First-principles data

formula & symmetry & case & method & remark & result & lab value \\
\hline
rhombohedral Hf$_2$InN & R$\bar{3}$m & uniaxially strained by -1% along [11$\bar{2}$0] & WC & - & DOS within ~0.2 eV of E$_F$ 0.344 states/eV per atom & - \\
tetragonal ZrTiO$_4$ & I$\bar{4}$m2 & - & LAK & doubtful: it includes the strain energy of another functional's geometry & enthalpy of formation -3.57 eV/atom & ZrTiO4 (Pbcn): formation enthalpy -2024.1 kJ/mol (298 K) \\